Calculated properties

Q: What does r2SCAN+SOC give for RuRhPtAl3 (Amm2) (+3% biaxial strain in the (001) plane)?
A: The average DOS within approximately ±0.2 eV of the Fermi level is 0.225 states/eV per atom.

Task: estimate the DFT-LDA result for CuZr2N (R3m).
Answer: average DOS within approximately ±0.2 eV of the Fermi level 0.474 states/eV per atom and mean Fermi speed 2.902 10⁵ m/s